First-principles data

| compound | symmetry | functional | calculated energy band gap [eV] |
|---|---|---|---|
| Na2Ba2(O2)3 | P21/c | hybrid DFT (HSE06) | 4.82 |